Compound & Symmetry & Method & ΔH$_f$ [eV per atom] \\
\hline
PbAl2Se2S2 & Cccm & HSEsol & -0.99 \\
Ca4TiN4 & P-43m & HSEsol & -0.90 \\
ordered Hg$_{0.5}$Zn$_{0.5}$O & R$\bar{3}$m, no. 166 & r2SCAN+rVV10 & -1.01 \\
Sm3IrIn5 & P-62m & DFT (r2SCAN) & -0.65 \\